{"compound": "alpha-germanium", "system": "Cu_Ge defect, at the measured lattice, charge 0, spin 1/2, about Cs symmetry, nucleus: Cu with 4 Ge at 2.30 to 2.38 Å, part of the defect and with the most spin", "method": "HSE06", "remark": "not checked against measurements; probably depends on the cell's size; sensitive to the k-mesh; rough, as it's sensitive to the k-mesh", "quadrupole coupling eQVzz/h of ⁶³Cu [MHz]": 42.7, "field-gradient asymmetry η": 0.71}
{"compound": "BN", "space_group": "F-43m, no. 216", "system": "Cu replacing B, charge -1, spin 1/2, about Cs symmetry, nucleus: Cu with 4 N at 1.81 to 1.82 Å, part of the defect and with the most spin", "method": "HSE06", "remark": "not checked against measurements", "quadrupole coupling eQVzz/h of ⁶³Cu [MHz]": 77.1, "field-gradient asymmetry η": 0.05}
{"compound": "monoclinic hafnium dioxide", "system": "Cu_i-La_Hf pair, charge +1, spin 1/2, about C1 symmetry, nucleus: Cu with 4 O at 1.91 to 1.92 Å and 2 Hf at 2.56 Å, part of the defect and with the most spin", "method": "HSE06", "remark": "not checked against measurements", "quadrupole coupling eQVzz/h of ⁶³Cu [MHz]": 16.6, "field-gradient asymmetry η": 0.46}